Calculated properties

## Mo₄S₅SeTe₂ (Pm, #6)
HSE06+D3(BJ) results
calculated max. energy gap near EF: 0.996 eV
calculated energy gap between occupied and unoccupied states: 0.996 eV

## Nb₂GeO₆ (Cc, #9), Ta on the Nb site (Ta_Nb) (site 2 of 2), 1 in 8
HSE results
length of lattice vector a: 16.85 angstrom
cell parameter along the b axis: 4.864 angstrom
lattice parameter c: 5.574 angstrom
average bond length at the dopant site (6 nearest neighbors): 2.001 angstrom
volume change per atom: 0.035 %

## Tl₃In₂I₅ (C2/m, #12), neutral native I interstitial (Iᵢ), 30-atom cell, from the pure elements
optB88-vdW results
remark: doubtful: it includes the strain energy of another functional's geometry
formation energy: 0.45 eV

## MgCdZn2Se4 (Pmm2)
HSE results
length of lattice vector a: 4.141 angstrom
cell parameter along the b axis: 4.144 angstrom
lattice parameter c: 11.81 angstrom

## CaFe₂BiO₆ (R3, #146)
GGA-PBEsol results
remark: doubtful
E_f: -1.68 eV atom⁻¹

## In4HgTe3 (P2/c)
HISS results
calculated energy gap: 0.00 eV

## Bi₂Sb₂S₃Te₃, neutral Te vacancy (V_Te) (6-fold site) in a sheet, 20-atom cell
SCAN+rVV10 results
ionisation energy: 4.79 eV

## SnSiS2Te2 (P21)
DFT-LDA results
optical transition energy (median): 3.666 eV

## double perovskite Ba₂CoReO₆, Ta on the Re site (Ta_Re), 1 in 4
r²SCAN results
remark: not the ground state
length of lattice vector a: 8.084 angstrom
average bond length at the dopant site (6 nearest neighbors): 1.996 angstrom
volume change per atom: 0.442 %

## In3AlAs4 (Pm), Ge substituting for Al (site 1 of 2), 1 in 4
HSE results
remark: doubtful: it includes the strain energy of another functional's geometry
substitutional energy: 1.90 eV

## LaVO₃, slab cut parallel to the (100) plane, about 8 Å thick
GGA-PBEsol results
remark: not the ground state
length of lattice vector a: 5.489 angstrom
cell parameter along the b axis: 7.771 angstrom
avg. NN distance rNN: 2.024 angstrom
height difference Δz between the highest and lowest atoms: 7.358 angstrom

## (110) C54 TiSi₂ surface (Fddd, #70), 4.1 Å film
rMS-RPBEl results
electronic DOS in a window of about ±0.2 eV centered on the Fermi energy: 0.385 states/eV per atom

## (100) BaCuGe₃ surface (I4mm, #107), 9.0 Å film
TM results
remark: doubtful
electronic DOS in a window of about ±0.2 eV centered on the Fermi energy: 0.326 states/eV per atom

## Co₆Ga₄SnGe₃ (C2, #5)
PET-OMat-S (machine-learned potential) results
E_f: -0.17 eV atom⁻¹

## (101̄0) Mo₂Zn surface (P3̄m1, #164), 15.3 Å film
HSE results
calculated energy gap: 0.00 eV

## (100) Na₂SrCoO₄ surface (I4̄, #82), 8.5 Å film
r²SCAN results
avg. NN distance rNN: 1.972 angstrom
slab thickness d between the centres of the outermost atoms: 7.667 angstrom
shortest nearest-neighbor distance: 1.709 angstrom